DFT (r2SCAN) gives CsK2PdF5 (P4/mbm) a magnitude of CQ(K) of 2.98 MHz and a highest nuclear quadrupole resonance frequency of potassium of 1.61 MHz.
DFT (r2SCAN) gives Sr3Au3Ga8 (C2/m) an average Bader volume of Sr of 18.0 Å3, an average Bader volume of Au of 27.0 Å3 and an average Bader volume of Ga of 19.5 Å3.
DFT (r2SCAN) predicts that Li2BaGeS4 (I-42m) has an electron effective mass of 0.46 m0.
DFT (r2SCAN) predicts that BaLaMnN4 (P21/m) has an elastic constant C11 of 111 GPa, an elastic constant C12 of 43.1 GPa, an elastic constant C13 of 58.1 GPa, an elastic constant C22 of 122 GPa, an elastic constant C23 of 47.1 GPa and an elastic constant C33 of 112 GPa.
DFT (r2SCAN) predicts that Mg6AlO8 (Fm-3m) has a Vzz(Mg) of -0.52 ×10²¹ V/m², an EFG asymmetry parameter η at the Mg site of 0.76, a magnitude of CQ(Mg) of 2.50 MHz, a highest nuclear quadrupole resonance frequency of magnesium of 0.689 MHz and a Vzz(Al) of 0.00 ×10²¹ V/m².
DFT (r2SCAN) predicts that V3Rh7 (C2/m) has a worst-axis resistivity scaling figure of merit ρ0 × λ of 16.6 ×10⁻¹⁶ Ω m².
DFT (r2SCAN) predicts that Ba5Sr12Ca (Cmmm) has an average Bader charge of Ba of 0.36 e, an average Bader charge of Sr of -0.07 e and an average Bader charge of Ca of -0.96 e.
DFT (r2SCAN) gives CaLaRh2Al (Imm2) an interband ε2 averaged over 800–2500 nm of 34.